First-principles data

compound & system & functional & remark & result \\
\hline
gaseous CF3CH=CF2 & name: 1,1,3,3,3-pentafluoropropene & G0W0@ωB97X-D3(BJ)//ωB97X-D3(BJ) & not checked against measurements & electron binding energy of occupied level 16, numbered downward from the highest with degenerate levels taken together 39.2 eV; electron binding energy of occupied level 17, numbered downward from the highest with degenerate levels taken together 41.1 eV \\
macedonite (PbTiO$_3$) & substitutional Nb on the Pb site (NbPb) & r2SCAN & - & nearest-neighbor Nb-O distance (charge state +3) 2.06 Å; niobium displacement from the lattice site in the +3 charge state 0.32 Å; nearest-neighbor Nb-O distance (charge state +2) 2.14 Å; niobium displacement from the lattice site in the +2 charge state 0.29 Å \\
amorphous Ga-Zn-O with Ga:Zn = 1:2 & Zn atom (with a share of the trapped electrons; neighbours O at 1.95, 1.97 and 2.07 Å; nearest metal Zn at 2.48 Å; 1.73 Å from the defect) at an O vacancy (charge 0; the missing O was bonded to 4 Zn; nearest metals Zn at 1.4 Å, Zn at 1.4 Å, Zn at 1.7 Å, Zn at 3.1 Å and Zn at 3.4 Å) & HSE06 ΔSCF on r2SCAN geometries & not checked against measurements; a learned potential made the glass & Zn 2p XPS binding energy shift vs. the mean over Zn atoms in the defect-free film -0.08 eV \\
amorphous In-Ga oxide (In:Ga = 1:1) & Ga atom (bonded to 4 O; to 5 O without the defect; 2.56 Å from the defect) at interstitial H (charge -1; as a hydroxyl; nearest metals Ga at 2.4 Å, In at 2.5 Å, In at 2.6 Å, Ga at 2.6 Å and Ga at 2.8 Å) & r2SCAN & such values missed their lab check; a learned potential made the glass; it may ionize in a larger cell; metals trap two of the electrons, and in HSE06 such forms are almost never as stable as charge +1; includes a lasting rearrangement of the glass; the sign means little, as η is near 1 & gallium-71 quadrupolar coupling C_Q 13.4 MHz; quadrupolar asymmetry 0.94 \\